DFT results

Formula, Symmetry, Case, Theory, Result
tetragonal Pb4CdS3Se2, No. 139, -1.2% uniaxial strain along [001], DFT-r2SCAN, "energy relative to the unstrained cell 1.391 meV/atom; uniaxial stress, positive in tension -1.351 GPa"
FeCo2PtN, P4/mmm, at 6 GPa, DFT-HSE06, computed band gap 0.00 eV